Simulation summary

formula	space group	system	functional	result
TiNb2MoCo8	P-4m2	-2% biaxial strain in the (100) plane	DFT (PBE)	cell volume per atom 12 Å3/atom
strontium calcium cadmium phosphide (SrCaCd4P4)	C2/m, monoclinic	-	DFT (r2SCAN)	formation enthalpy -0.7 eV/atom
Ba2AlNbO6	P4/mmm	-	GW (G₀W₀@PBE)	computed smallest direct gap 2.319 eV
CaCu5-type LaNi5	P6/mmm, hexagonal	+1.6% biaxial strain in the (0001) plane	DFT (r2SCAN)	DOS within ~0.2 eV of EF 0.713 states/eV per atom; spin polarization near the Fermi level -55.96 %; largest local magnetic moment (spin contribution) 0.437 μB
orthorhombic ZnSiN2	-	+1.5% uniaxial strain along [100]	DFT (PBEsol)	cell volume per atom 10 Å3/atom
CoNiCuAl3	Cmcm	at 9 GPa	EAM (force field)	cell volume per atom 12 Å3/atom
C15 ZrMn2	Fd-3m	-	DFT (PBEsol)	magnetic moment per atom 0.5 μ_B/atom
hafnium zirconium titanium oxide (HfZr2TiO8)	Pm, monoclinic	+3.6% uniaxial strain along [100]	DFT (PBEsol)	computed smallest direct gap 3.465 eV